Computed values

With DFT (LDA), we obtain for PdNi7 (P2/m) a computed VBM–CBM gap of 0.00 eV.
Calculations on FeNiBP (Pm) with DFT (LDA) yield a density of states N(E) averaged over approximately EF ± 0.2 eV of 0.587 states/eV per atom.